Calculated properties

When La15Ni8O32 (Cm) is calculated with r2SCAN+U (remark: the magnetic order is undecided), the largest atom-resolved magnetic moment is 1.50 μ_B, the volume magnetization μ0M is 0.20 T, the Fermi-level spin polarization magnitude is 100 % and the energy change from FM to the most stable non-FM ordering is 0.0 meV per magnetic atom. When the (110) face of Ag2Ga2TeSe3 (C2) is calculated with r2SCAN, the surface energy σ is 0.3 J/m². When CdZnSn2As4 (I-4) is calculated with derived from HSE06, and from the study of doping limits (r2SCAN+rVV10, against HSE06's band edges), the width of the Fermi-level window between the doping limits is 1.09 eV. When CrBrCl2 (C2/m) is calculated with r2SCAN+rVV10 (remark: the magnetic order is undecided), the net spin moment is 0.8 μ_B/atom. We ran r2SCAN on Gd2SiI2 (R-3m) and found that its average volume per atom is 34 Å3/atom. We ran r2SCAN on the (0001) face of Fe2Ir3 (R-3m) and found that its O adsorption energy (r2SCAN) is 0.69 eV, its N adsorption energy (r2SCAN) is -0.33 eV and its r2SCAN adsorption energy of N relative to that of O is -1.016 eV. When BaY2NiO5 (Immm) is calculated with r2SCAN+U, the net spin moment is 0.0 μ_B/atom. We ran r2SCAN on Nb3Mo (P4/mmm) and found that its ΔEf is -0.1 eV/atom. We ran r2SCAN+rVV10 on NaIn3As2Se2 (P-4m2) and found that its bulk modulus is 43 GPa. We ran r2SCAN on SrHg2Cd9 (I41/amd) and found that its bulk modulus is 54 GPa. When C15 CaNi2 (Fd-3m) is calculated with r2SCAN, the modulus of elasticity in shear is 45 GPa and the E is 117 GPa. When Li2Nb4O11 (C2/c) is calculated with r2SCANh, the average volume per atom is 12 Å3/atom. When Sr7Mg16PdP16 (Cm) is calculated with r2SCANh, the ΔEf is -1.0 eV/atom. When the (121) surface of Cu2GaBSe4 (I-4) is calculated with r2SCAN+rVV10 (remark: may be polar), the surface energy σ is 0.7 J/m². We ran r2SCAN on the (010) face of silicon monoselenide (Cmc2_1) and found that its surface energy σ is 0.0 J/m². We ran r2SCAN on La2Pt3GaSi4 (P-4m2) and found that its net spin moment is 0.0 μ_B/atom.